First-principles data

With DFT-PBEsol, we obtain for the monoclinic NaO4I (001) surface in C2/c, No. 15 (8.8-Å-thick slab) an electron affinity (EA) of 6.11 eV.
Calculations on a thin film exposing the (010) face of Pb2CaTe3 (thickness ≈ 10 Å, Sr substituted for the outermost Ca) with DFT-HSE06 yield an electron affinity (EA) of 3.06 eV.
With DFT-PBEsol, we obtain for the (110) surface of InGa2Al2N5 in I4mm (6.4 Å film) an electron affinity (EA) of 4.25 eV.
Calculations on a two-dimensional (2D) nanosheet of triclinic Bi2BaF12 in P-1, No. 2 (layer count 2) with HISS yield an electron affinity (EA) of 7.27 eV.
With DFT-HSE06, we obtain for the (100) surface of Sr2IrNiO6 in I4/m (5.5 Å film) an electron affinity (EA) of 4.36 eV.
With HSEsol, we obtain for the (11-20) surface of LiLuTe2 in P-3m1 (4.2 Å film) an electron affinity (EA) of 3.70 eV.
With HSEsol, we obtain for the tetragonal LiNaSeO4 (100) surface in I-4, No. 82 (5.3-Å-thick slab) an electron affinity (EA) of 1.67 eV.
With DFT-r2SCAN, we obtain for the trigonal Nb2ZrBaO8 (10-10) surface in P-3m1, No. 164 (5.1-Å-thick slab) an electron affinity (EA) of 4.84 eV.
Calculations on the hexagonal CuMgP (11-20) surface in P6_3mc, No. 186 (9.9-Å-thick slab) with r²SCAN+rVV10 (remark: doubtful: the cells may differ in a second way, such as a distortion that only some of them made, so their differences needn't come from the stated change) yield an electron affinity (EA) of 3.12 eV.
Calculations on the (10-10) surface of Fr2ThI6 in P-3m1 (21.8 Å film) with TASK yield an electron affinity (EA) of 1.99 eV.
Calculations on the monoclinic Sn2SrTe3 (010) surface in C2/m, No. 12 (20.5-Å-thick slab) with DFT-r2SCAN yield an electron affinity (EA) of 4.72 eV.
Calculations on a two-dimensional (2D) nanosheet of monoclinic ordered Hf0.6Zr0.4S1.6Te0.4 in Cm, No. 8 (layer count 2) with optPBE-vdW yield an electron affinity (EA) of 5.24 eV.
With HISS, we obtain for the orthorhombic AgScBaS2Se (110) surface in Cmcm, No. 63 (7.7-Å-thick slab) an electron affinity (EA) of 2.10 eV.
With r²SCAN+D3(BJ), we obtain for the (100) surface of Cd5S2Se3 in I-4m2 (8.5 Å film) an electron affinity (EA) of 4.18 eV.
Calculations on the cubic BiCuCa (110) surface in F-43m, No. 216 (9.3-Å-thick slab) with DFT-r2SCAN yield an electron affinity (EA) of 3.12 eV.
Calculations on the (101) surface of La2Hf2O5Se2 in I4/mmm (12.0 Å film) with N12 yield an electron affinity (EA) of 2.39 eV.
With SOGGA, we obtain for the (110) surface of ZnBr2 in I-42d (10.2 Å film) an electron affinity (EA) of 3.88 eV.
Calculations on the (010) surface of LiVTiSe4 in Cm (6.9 Å film) with DFT-HSE06 yield an electron affinity (EA) of 4.66 eV.
With DFT-HSE06, we obtain for the rhombohedral YbCsS2 (11-20) surface in R-3m, No. 166 (7.9-Å-thick slab) (remark: 4f levels left out) an electron affinity (EA) of 1.39 eV.
Calculations on the monoclinic TiZrTe3 (010) surface in P2_1/m, No. 11 (3.8-Å-thick slab) with DFT-HSE06 yield an electron affinity (EA) of 4.54 eV.
With N12-SX, we obtain for the tetragonal ordered Cd0.8Zn0.2Te (100) surface in I-4, No. 82 (15.2-Å-thick slab) an electron affinity (EA) of 3.78 eV.
With DFT-r2SCAN, we obtain for the cubic CrCs2F6 (110) surface in Fm-3m, No. 225 (9.4-Å-thick slab) an electron affinity (EA) of 6.12 eV.
Calculations on the tetragonal InTlF3 (100) surface in I4/mmm, No. 139 (4.3-Å-thick slab) with HSEsol yield an electron affinity (EA) of 2.55 eV.
Calculations on a two-dimensional (2D) nanosheet of monoclinic SbAsTe3 in C2/m, No. 12 (1L) with DFT (LDA) yield an electron affinity (EA) of 4.26 eV.
Calculations on the orthorhombic GaFrP (100) surface in Immm, No. 71 (3.9-Å-thick slab) with HLE17 yield an electron affinity (EA) of 2.50 eV.
Calculations on the (11-20) surface of In2Ga3AsSb4 in R3m (4.4 Å film) with HSEsol yield an electron affinity (EA) of 3.67 eV.
With DFT-PBEsol, we obtain for the β-tellurium trioxide (10-10) surface (4.3-Å-thick slab) (remark: doubtful: the cells may differ in a second way, such as a distortion that only some of them made, so their differences needn't come from the stated change) an electron affinity (EA) of 7.39 eV.
Calculations on the trigonal SnPbMgS3 (11-20) surface in P3m1, No. 156 (9.9-Å-thick slab) with DFT-r2SCAN yield an electron affinity (EA) of 3.48 eV.
Calculations on the monoclinic ZnNaRbS2 (100) surface in C2/c, No. 15 (10.1-Å-thick slab) with r²SCAN+SOC yield an electron affinity (EA) of 2.90 eV.
Calculations on the anatase hafnium oxide (110) surface (8.4-Å-thick slab) with HSE06@PBE yield an electron affinity (EA) of 2.08 eV. Measurements on HfO2 (phase not stated) find an electron affinity of 2.7 eV.
Calculations on the (110) surface of CsHSe in P21/m (10.8 Å film) with r²SCAN+SOC yield an electron affinity (EA) of 1.23 eV.
Calculations on the (010) surface of CdZn2Se3 in Cc (12.3 Å film) with DFT-PBEsol yield an electron affinity (EA) of 4.18 eV.